First-principles data

According to hybrid DFT (HSE06), Na2GeS3 (P21/c) has a calculated electronic band gap of 3.66 eV.